Calculated properties

Crystal	Case	Method	Remark	Core-level O 1s binding energy (from the vacuum level of the adsorbate-free surface, calibrated to one measured line) [eV]	Core-level O 1s binding-energy shift (relative to the substrate's own line) [eV]
clean m-HfO₂(001)	surface O atom (bonded to H and 2 Hf; 0.2 Å above the adsorbate-free surface's top heavy atom) beside reacted HCOOH (split into CHO2 (on Hf) and H (on O)), coverage = 0.95/nm2	PBEsol ΔSCF on r2SCAN+rVV10 geometries	its lab check passed, but had no case like this; the surface is metastable, as it has a lower form; other products may be lower	537.70	1.52
low-cristobalite SiO₂ (101) facet carrying trimethylsilyloxy groups at 2.4/nm² and OH at 2.4/nm²	O atom (in a molecule with no bond to the surface; bonded to C and Si; one of 3 alike) of intact adsorbed (3-aminopropyl)triethoxysilane, coverage = 0.61/nm2	HSE06 ΔSCF on r2SCAN+rVV10 geometries	its lab check passed, but had no case like this; one of several forms of this termination	536.98	-0.25